Calculated properties

formula & space group & case & experiment & theory & remark & result \\
\hline
La2Ru2SiSn & P4mm & - & - & PBEsol & - & compression modulus 77 GPa \\
PtSe4Ti & C2/m & two-dimensional (2D) nanosheet, 3 layers & - & SOGGA & - & ionisation energy 5.25 eV \\
SiC & R3m & sheet, 3 layers & SiC (4H, P63mc): electron affinity 3.7 eV (approximate) & HISS & doubtful & electron affinity χ 2.46 eV \\
Ca2SrZn2 & I4/mmm & (100)-oriented surface, 7.4 Å film & - & r2SCAN+SOC & - & work function φ 2.66 eV \\
As2CsInMg & C2/m & - & - & AM05 & - & enthalpy of formation -0.56 eV/atom \\
CdO3Pb & R-3 & - & - & mBEEF & - & directionally averaged hole effective mass (harmonic mean) 1.994 m0 \\
CoAg2Cu2 & I4/mmm & (101) surface, 8.1 Å film & - & MACE-MPA-0 (machine-learned potential) & - & specific surface energy 1.16 J m-2 \\
La5Si3O & Fmmm & neutral La vacancy (14-fold site), 36-atom cell, from the pure elements & - & r²SCAN & - & E_f 0.79 eV \\
Ca2RuIrO6 & C2/m & - & - & MS2 & - & density of electronic states g(E) within roughly 0.4 eV on either side of the Fermi level 0.337 states/eV per atom; spin polarisation of the electronic states near the Fermi level -21.54 %; highest spin moment of any atom 1.402 μ_B \\
HfSeTe & - & neutral vacancy on the Se sublattice (VSe) (site 2 of 3) in a sheet, 27-atom cell & - & PBEsol & - & density of electronic states g(E) within roughly 0.4 eV on either side of the Fermi level 0.408 states/eV per atom \\
AlB2InN4 & Pm & neutral Al on the In site (AlIn), 32-atom cell, from the pure elements & - & PET-OMat-S (machine-learned potential) & - & E_f -3.86 eV \\
CuIrS2 & C2/m & - & - & PET-OMAD-S (machine-learned potential) & - & lowest zone-centre optic mode frequency (negative when imaginary) 68.23 cm^-1 \\